Computed values

compound  space group  system  theory  remark  result
Au3InBiSb  Amm2  -  PBEsol  -  formation energy from the elements -0.12 eV per atom
Ti₃Mo₂Pt (010) surface  Cmmm, no. 65  13.2 Å film  HSE06  doubtful: it includes the strain energy of another functional's geometry  specific surface energy 2.35 J/m2
Rh₄Co  I4/m, no. 87  -  r2SCAN+rVV10  doubtful: it includes the strain energy of another functional's geometry  formation energy from the elements 0.03 eV per atom
Sc₅GeS₄  -  film, in (110) orientation,, about 12 Å thick ({210} on the underlying cubic axes), with Lu for the outermost Sc  r2SCAN  -  density of electronic states g(E) within roughly 0.2 eV on either side of the Fermi level 0.457 states/eV per atom
Zr₂Ni₃Sn₂ (112̄0) surface  R3m, no. 160  10.9 Å film  HISS  -  calculated band gap 0.00 eV
Fe3B2  P4/mbm  -  PBEsol  -  lowest ω_opt(Γ) (< 0 if imaginary) 149.6 cm⁻¹
Y₆In₂CO  Fm3̄m, no. 225  N on the O site, 1 in 4  HSE06  -  density of electronic states g(E) within roughly 0.4 eV on either side of the Fermi level 0.341 states/eV per atom
HfAuAg  -  film, in (110) orientation,, about 8 Å thick, with Cd for the outermost Ag  HISS  -  workfunction 4.55 eV
Ga₂Ge₂O₇ (010) surface  P2₁/c, no. 14  14.6 Å film  vdW-DF3-opt1  -  IP 7.93 eV
ScHfIrCo  F-43m  -  PBEsol  without LO-TO splitting  highest-frequency Γ mode without LO–TO splitting 255 cm⁻¹
Ti₂HgBr₄  C2/m, no. 12  -  r2SCAN  -  formation energy from the elements -1.20 eV per atom
LaRh₆Sn₄  P6̄m2, no. 187  -  optB88-vdW  doubtful: it includes the strain energy of another functional's geometry  formation energy from the elements -0.55 eV per atom
NiSe  -  film, in (0001) orientation,, about 8 Å thick, with Te for the outermost Se  TM  -  workfunction 4.07 eV
anticotunnite Li₂S (010) surface  -  9.4 Å film  rVV10  -  conduction band minimum below the vacuum level 2.22 eV
Cd₂HgSe₂Te  Imm2, no. 44  -  PET-OMAD-S (machine-learned potential)  without LO-TO splitting  highest-frequency Γ mode without LO–TO splitting 177 cm⁻¹
Zn2SnSiN4  Pmn21  -  r2SCAN  -  hole conductivity effective mass (directional harmonic mean) 1.177 m0
Sr₄Sb₂O (100) surface  I4mm, no. 107  4.9 Å film  HSE06  -  calculated band gap 1.18 eV
HfNb₅C₃N₃  P3m1, no. 156  -  N12  -  density of electronic states g(E) within roughly 0.4 eV on either side of the Fermi level 0.341 states/eV per atom
Sn₂Ge₃SSe₄  Cm, no. 8  neutral missing Ge atom (site 1 of 3), 30-atom cell, from the pure elements  MACE-MPA-0 (machine-learned potential)  -  defect formation enthalpy ΔHf 0.12 eV
Rh₆PtGa  C2/m, no. 12  neutral antisite Pt on the Ga sublattice, 32-atom cell, from the pure elements  vdW-DF3-opt2  doubtful: it includes the strain energy of another functional's geometry  defect formation enthalpy ΔHf 1.05 eV
ordered Hf₀.₁₂₅Ti₀.₈₇₅N  C2/m, no. 12  -  r2SCAN  -  lattice constant a 19.82 angstrom; b lattice parameter 3.031 angstrom; c lattice constant 5.244 angstrom; β (conventional cell) 95.13 degrees
ScAl₅N₆ (101̄0) surface  P31m, no. 157  14.3 Å film  PBEsol  -  IP 5.96 eV
VNi₁₄Ge  P4/mmm, no. 123  neutral missing Ni atom (site 2 of 5), 32-atom cell  r2SCAN  doubtful  mean radial displacement of the defect's first coordination shell (positive outward) -0.021 angstrom; largest displacement of a host atom 0.038 angstrom
β-Ni₂P₂O₇ (110) surface  -  5.0 Å film  r2SCAN  not the ground state  specific surface energy 0.72 J/m2